DFT results

Task: estimate the r2SCAN meta-GGA result for Sc2MgAu4Al [R-3m].
Answer: mean Bader charge on scandium atoms 1.66 e, mean Bader charge on magnesium atoms 1.60 e, mean Bader charge on gold atoms -1.57 e and mean Bader charge on aluminum atoms 1.38 e

Task: estimate the r2SCAN meta-GGA result for Cu2ZrSeS2 [C2/m].
Answer: splitting of the top two valence bands 0.17 eV

Task: estimate the r2SCAN+rVV10 result for Tl3Y2NpS6 [C2/m].
Answer: centroid of the occupied Np 5f PDOS (E_VBM = 0) -0.30 eV, number of electrons in occupied 3p states per S atom 4.7 and centroid of the occupied S 3p PDOS (E_VBM = 0) -2.96 eV

Task: estimate the r2SCAN meta-GGA result for LaYAg [Cmcm].
Answer: CIELAB lightness L* 80, CIELAB a* -1, b* 1 and C*_ab 1

Q: What does r2SCAN meta-GGA give for CaPdAs [P-6m2]?
A: The elastic constant C11 is 163 GPa, the elastic constant C12 is 92.1 GPa, the elastic constant C13 is 46.8 GPa, the elastic constant C33 is 69.1 GPa and the elastic constant C44 is 29.3 GPa.

Q: What does r2SCAN meta-GGA give for Ir2HfAl [P4/mmm]?
A: The mean Bader charge on iridium atoms is -1.97 e, the mean Bader charge on hafnium atoms is 1.74 e and the mean Bader charge on aluminum atoms is 2.21 e.

Task: estimate the r2SCAN meta-GGA result for Y3RuAu2 [P4/mmm].
Answer: volume-normalized absorption cross section of a small nanosphere in water (400–700 nm) 25 μm²/μm³ and volume-normalized absorption cross section of a small nanosphere in water (700–1350 nm) 7.0 μm²/μm³

Task: estimate the r2SCAN+rVV10 result for C22H38F6MnN8O4P [P-1].
Answer: formation enthalpy -0.5 eV/atom

Q: What does r2SCAN+rVV10 give for NaCl-type ytterbium telluride?
A: The elastic constant C11 is 121 GPa, the elastic constant C12 is 6.8 GPa and the elastic constant C44 is 22.3 GPa.

Task: estimate the r2SCAN+rVV10 result for K3AsSe4 [Pnma].
Answer: average QTAIM atomic volume of K 22.6 Å^3, average QTAIM atomic volume of As 17.7 Å^3 and average QTAIM atomic volume of Se 40.8 Å^3

Q: What does HSE06 hybrid DFT give for Eu3S2F4 [I4/mmm]?
A: The calculated band gap is 0.0 eV.

Q: What does r2SCAN meta-GGA give for Sr2RhCu6Zn [C2/m]?
A: The Sr 4d PDOS at E_F (states/eV/Sr atom) is 0.33, the Rh 4d PDOS at E_F (states/eV/Rh atom) is 0.62, the Cu 3d PDOS at E_F (states/eV/Cu atom) is 0.091 and the Zn 3d PDOS at E_F (states/eV/Zn atom) is 0.007.

Q: What does r2SCAN meta-GGA give for Rb2LiCu3F12 [R-3m]?
A: The E_hull is 4 meV atom⁻¹, the cohesive energy (E_coh) is 3.60 eV/atom and the D_calc is 3.94 g/cc.

Task: estimate the r2SCAN meta-GGA result for YAgPb [P-62m].
Answer: average QTAIM atomic volume of Y 17.8 Å^3, average QTAIM atomic volume of Ag 23.6 Å^3 and average QTAIM atomic volume of Pb 32.5 Å^3

Task: estimate the r2SCAN meta-GGA result for Ba2PtF6 [Cmce].
Answer: zz component of the Ba electric-field-gradient tensor in its principal axis system 6.46 ×10²¹ V/m², quadrupole asymmetry parameter for barium 0.35, size of the Ba NMR quadrupolar coupling C_Q 36.9 MHz and maximum barium nuclear quadrupole resonance (NQR) frequency 18.8 MHz

Task: estimate the r2SCAN meta-GGA result for HfFeNiAl [F-43m].
Answer: highest spin moment in any atom-centred sphere 1.56 Bohr magnetons

Task: estimate the r2SCAN meta-GGA result for Sc4MnAl3 [Pmmm].
Answer: plasma energy 2.90 eV, Fermi-surface rms average of v_F 3.21 ×10⁵ m/s, ρ_0λ product 20.8 ×10⁻¹⁶ Ω m², lowest free-carrier plasma energy 1.62 eV, plasma frequency along the direction where it is highest 3.53 eV and best-axis ρλ 15.1 ×10⁻¹⁶ Ω m²

Q: What does r2SCAN meta-GGA give for BaSrMgGa [F-43m]?
A: The CIELAB lightness L* is 85, the CIELAB a* is -6, the b* is 2 and the C*_ab is 6.

Task: estimate the r2SCAN meta-GGA result for RbCaPbF7 [Cmcm].
Answer: electron band mass 0.96 m0

Task: estimate the r2SCAN+rVV10 result for La2PdSb2 [P6_3mc].
Answer: number of electrons in occupied 5s states per Sb atom 1.5, DOS-weighted average of E − E_F over occupied Sb 5s states -9.25 eV, number of electrons in occupied 5p states per Sb atom 3.7 and DOS-weighted average of E − E_F over occupied Sb 5p states -2.33 eV

Task: estimate the r2SCAN meta-GGA result for Ba2Zn(BO3)2 [C2/m].
Answer: m_e* (DOS) 0.51 m0, effective DOS N_c (T = 300 K) 9.3e+18 per cm³, energy separation to the next conduction band 0.91 eV, m_h* 1.6 m0, hole DOS mass m_dh 2.1 m0 and N_v at 300 K 7.7e+19 per cm³

Q: What does r2SCAN meta-GGA give for NbNiRh2 [P4/mmm]?
A: The formation enthalpy is -0.5 eV/atom.

Q: What does r2SCAN meta-GGA give for ZrP2O7 (zirconium pyrophosphate) [P2_1/c]?
A: The m_e* (DOS) is 1.9 m0, the effective DOS N_c (T = 300 K) is 6.4e+19 per cm³, the energy separation to the next conduction band is 0.00 eV, the m_h* is 4.1 m0, the hole DOS mass m_dh is 5.9 m0 and the N_v at 300 K is 3.6e+20 per cm³.

Task: estimate the r2SCAN+rVV10 result for RbTlCdSe2 [C2/m].
Answer: formation enthalpy -0.8 eV/atom